HSE06 run on alpha-quartz silica [P3_221, #154], Al_Si-Al_Si associate, charge -1, spin 1/2, about C1 symmetry, nucleus: O with 1 Si at 1.58 Å and 1 Al at 1.70 Å, 2.73 Å from the atom with the most spin finished: principal component of A(¹⁷O) with the smallest absolute value = 5.60 MHz, principal component of A(¹⁷O) with the second-largest magnitude = 5.67 MHz, principal component of A(¹⁷O) with the largest absolute value = -19.9 MHz, A_iso^core(¹⁷O) = 6.93 MHz
RPBE run on B20 cobalt monosilicide, Zn_Co (remark: not checked against measurements) finished: lowest principal value of the force dipole tensor (positive when it dilates the crystal) = 6.6 eV, P_2, elastic dipole tensor eigenvalue with P_1 ≤ P_2 ≤ P_3 (positive for expansion) = 6.6 eV, elastic dipole tensor, max. principal value (> 0 for expansion) = 9.9 eV
r²SCAN with semicore states run on amorphous InGaZnO4 of low density (5.24 g/cm³), Ga atom (bonded to 4 O at 1.82 to 1.85 Å), defect-free, quenched sample 1 (remark: such values missed their lab check; a learned potential made the glass) finished: nuclear quadrupole coupling constant C_Q of ⁷¹Ga = 13.7 MHz
binary-encounter-Bethe (BEB) theory on Hartree-Fock orbitals with an ωB97M-V threshold run on gaseous AuMe(PF3), name: methyl(trifluorophosphine)gold (remark: not checked against measurements; Hartree-Fock's electronic state may differ from DFT's) finished: maximum total ionisation cross section by electron impact = 13.2 Å², incident electron energy at maximum ionization cross section = 92 eV
PBEsol run on silicon [Fd-3m, #227], in tension along [110], other stresses relaxed (remark: not checked against measurements) finished: engineering tensile strain at peak stress = 17.5 %
r²SCAN+rVV10 run on bare (0001) surface of α-Al2O3, gain peak (mostly the rock of CH3 bonded to N; the lower in wavenumber of 2 such) in the infrared difference spectrum (after less before, reacting groups only, field normal to the surface, 20 cm-1 line width) of the step SiMe3(NMe2) → SiMe3* + NMe2*, 1.4 nm² cell (remark: not checked against measurements; the product may have lower forms) finished: IR band strength gained per cell, quoted for a single line with the same peak height = 4.0 km/mol
r²SCAN+rVV10 run on the 180° domain wall on (010) in polar orthorhombic (Pca21) Hf0.5Zr0.5O2, with the tetragonal pattern reversed and the polar layers in register, which is locally Pbca, cations ordered in planes that alternate along c, at -1% biaxial strain across the polar axis (remark: not checked against measurements) finished: E_DW = -50.1 mJ/m², activation energy for concerted one-step motion of the full wall with oxygen crossing the cation plane = 198.3 mJ/m², wall polarization change ΔP, with oxygen crossing the cation layer = 132.9 μC cm⁻², excess length normal to the domain wall = -3 pm
ωB97M-V//r²SCAN+rVV10 run on (010)-oriented β-Ga2O3 with a hydroxylated surface, 5.8 terminal and 5.8 bridge-bonded OH per nm², reaction O-H* + SnMe4 → O-SnMe3* + CH4 (first ligand exchange), 1.37 nm² cell (remark: r2SCAN+rVV10 missed its lab check on barriers) finished: activation barrier relative to the adsorbed state = 1.55 eV, E_TS − E(separated reactants) = 0.91 eV, activation energy of the reverse reaction starting from the adsorbed products = 2.16 eV, overall activation energy, largest rise from any state to a later one, with desorption included = 1.55 eV